DFT results

crystal & symmetry & system & functional & remark & result & experiment \\
\hline
hexagonal AgNiAl$_{2}$ intermetallic & P$\bar{6}$m2, No. 187 & - & PET-OMat-S (machine-learned potential) & without LO-TO splitting & highest Γ-point phonon frequency 305 1/cm & - \\
GeSi2 & C2/c & -2.4% biaxial strain in the (001) plane & Tersoff (force field) & - & strain energy E$_{s}$ 15.86 meV/atom; average in-plane stress (tensile positive) -5.214 GPa & - \\
orthorhombic Nb$_{3}$V$_{2}$CN$_{4}$ & Amm2, No. 38 & biaxially strained by +4.5% in the (010) plane, cell otherwise fixed & PET-MAD-S 1.6 (machine-learned potential) & - & strain energy E$_{s}$ 87.29 meV/atom; average in-plane stress (tensile positive) 29.21 GPa & - \\
WMo2VS8 & P3m1 & +2% uniaxial strain along [11-20] & PBE+D3(BJ) & - & net magnetic moment μ 0.07 Bohr magnetons per atom & - \\
Na2TaNbO6 & P4/mmm & - & SevenNet-0 (machine-learned potential) & - & formation enthalpy -2.55 eV per atom & - \\
Bi2S3 & - & sheet & WC & - & harmonic mean of the directional hole effective masses 0.923 mₑ & - \\
orthorhombic InAlAsSb & Pmm2, No. 25 & - & DFT (PBE) & - & cell volume per atom 29.7 Å³ per atom & - \\
epsilon-titanium dihydride & I4/mmm, No. 139 & (110)-plane biaxial strain: +1% & PET-OMat-S (machine-learned potential) & - & frequency of the lowest Γ-point optical mode (negative values denote imaginary frequencies) 1045 1/cm & - \\
hexagonal AuAg intermetallic & P$\bar{6}$m2, No. 187 & - & PET-OMat-S (machine-learned potential) & - & formation enthalpy -0.05 eV per atom & Ag0.5Au0.5 (alloy, Fm-3m): formation enthalpy -0.95 kcal/mol, or -0.0412 eV/atom (solid solution) \\
rhombohedral scandium bismuth aluminum oxide (ScBiAl$_{2}$O$_{6}$) & R3, No. 146 & - & MACE-MPA-0 (machine-learned potential) & - & cell volume per atom 10.8 Å³ per atom & - \\
monoclinic lanthanum yttrium oxide (La$_{3}$YO$_{6}$) & Pm, No. 6 & - & r2SCAN meta-GGA & - & calculated VBM–CBM gap 4.23 eV & - \\
tetragonal Fe$_{6}$CoPd$_{5}$ intermetallic & P4/mmm, No. 123 & - & MACE-MPA-0 (machine-learned potential) & - & frequency of the lowest Γ-point optical mode (negative values denote imaginary frequencies) 81.07 1/cm & - \\
GaS & P63mc & +1.12% shear strain between [1-100] and [11-20] & DFT-LDA & - & harmonic mean of the directional hole effective masses 0.347 mₑ & - \\
hexagonal Cu$_{3}$PBi & P$\bar{6}$m2, No. 187 & - & DFT (PBEsol) & - & crystallographic density D$_{x}$ 7.366 g/cc; mean distance to the closest neighbouring atom 2.283 Å; a-axis lattice constant 4.096 Å; lattice constant c 6.681 Å; average distance from the Bi site to its 6 nearest neighbors 2.656 Å & - \\
cubic barium copper ruthenium oxide (BaCu$_{3}$Ru$_{4}$O$_{12}$) & Im$\bar{3}$, No. 204 & - & vdW-DF-C09 & - & net magnetic moment μ 0.00 Bohr magnetons per atom & - \\
tetragonal strontium zirconium niobium oxide (Sr$_{2}$ZrNbO$_{6}$) & P4/mmm, No. 123 & external pressure of 4.5 GPa & r2SCAN meta-GGA & - & DOS within ~0.2 eV of E$_{F}$ 0.210 states/eV per atom & - \\
tetragonal magnesium yttrium germanide (MgY$_{2}$Ge$_{2}$) & P4/mbm, No. 127 & (100)-plane biaxial strain: +1.5% & DFT (PBEsol) & - & DOS within ~0.2 eV of E$_{F}$ 0.309 states/eV per atom; strain energy E$_{s}$ 4.516 meV/atom; average in-plane stress (tensile positive) 2.219 GPa & - \\
rhombohedral Au$_{4}$Li intermetallic & R$\bar{3}$m, No. 166 & (0001)-plane biaxial strain: -0.5% & DFT (PBE) & - & cell volume per atom 17.1 Å³ per atom & - \\
rhombohedral AuGaSTe & R3m, No. 160 & - & PBE+D3(BJ) & - & a-axis lattice constant 4.192 Å; lattice constant c 20.07 Å; crystallographic density D$_{x}$ 6.953 g/cc; mean distance to the closest neighbouring atom 2.407 Å; smallest first-neighbour distance of gallium 2.246 Å; maximum first-shell Ga–neighbour separation r$_{max}$ 2.246 Å & - \\
B2 CoAl & Pm-3m & - & r2SCAN+rVV10 & - & DOS within ~0.2 eV of E$_{F}$ 0.355 states/eV per atom; mean Fermi velocity ⟨v$_{F}$⟩ 3.299 10⁵ m/s & - \\
tetragonal TiTaRuCo intermetallic & P4mm, No. 99 & - & DFT (PBE) & - & cell volume per atom 14.7 Å³ per atom & - \\
trigonal ordered Mg$_{0.25}$Zn$_{0.75}$S & P3m1, No. 156 & - & DFT (PBEsol) & - & cell volume per atom 20.0 Å³ per atom & - \\
trigonal Hf$_{2}$ZrS$_{3}$Se$_{3}$ & P3m1, No. 156 & - & DFT-LDA & doubtful: it includes the strain energy of another functional's geometry & formation enthalpy -1.51 eV per atom & - \\
tungsten telluride & - & 2D slab, uniaxially strained in-plane by -0.8%, normal to a shortest lattice vector & CHGNet 0.3.0 (machine-learned potential) & - & frequency of the lowest Γ-point optical mode (negative values denote imaginary frequencies) 83.98 1/cm & - \\
rhombohedral copper iron zirconium oxide (CuFeZr$_{2}$O$_{6}$) & R3, No. 146 & - & PBE+U & - & net magnetic moment μ 0.50 Bohr magnetons per atom & - \\
NiCu7 & Fm-3m & -1% biaxial strain in the (001) plane & PET-OMat-S (machine-learned potential) & - & strain energy E$_{s}$ 1.125 meV/atom; average in-plane stress (tensile positive) -1.578 GPa & - \\
rutile vanadium dioxide & - & - & DFT (PBE) & - & a-axis lattice constant 4.587 Å; lattice constant c 2.844 Å; crystallographic density D$_{x}$ 4.603 g/cc; mean distance to the closest neighbouring atom 1.926 Å & a = 4.53, c = 2.869 Å (rutile, high-temperature tetragonal phase), density 4.65 g/cm³ (tetragonal, theoretical density) \\
Co2PtNi & Cmmm & - & DFT (PBE) & - & DOS within ~0.2 eV of E$_{F}$ 1.121 states/eV per atom; mean Fermi velocity ⟨v$_{F}$⟩ 3.123 10⁵ m/s; spin polarization around the Fermi energy -71.27 %; maximum atom-resolved spin moment 1.751 μB; intraband plasma frequency ω$_{p}$ (isotropic average) 6.148 eV; ρ × λ (directional average) 6.555 10⁻¹⁶ Ω m² & - \\
trigonal ZrSi$_{4}$C$_{3}$Ge$_{2}$ & P3m1, No. 156 & - & rVV10 & - & formation enthalpy 0.07 eV per atom & - \\
rhombohedral In$_{5}$Al$_{2}$P$_{5}$Sb$_{2}$ & R3m, No. 160 & - & r2SCAN meta-GGA & - & cell volume per atom 26.7 Å³ per atom & - \\
tetragonal calcium cobalt nickel arsenide (CaCoNiAs$_{2}$) & I$\bar{4}$m2, No. 119 & - & MACE-MPA-0 (machine-learned potential) & - & formation enthalpy -0.62 eV per atom & - \\
BaFCl & P4/nmm & +2.25% biaxial strain in the (001) plane, other dimensions held & DFT (PBE) & - & calculated VBM–CBM gap 5.49 eV & - \\